Calculated properties

| Compound | Space group | Functional | HSE06 hole DOS mass [mₑ] |
|---|---|---|---|
| zinc monoxide | - | HSE06 with spin-orbit coupling where it matters, at 300 K | 2.36 |
| indium(II) oxide | I4/mmm, #139 | HSE06 with spin-orbit coupling where it matters, at 300 K | 1.51 |
| Zn2CaP2 | P-3m1, #164 | HSE06 with spin-orbit coupling where it matters, at 300 K | 0.49 |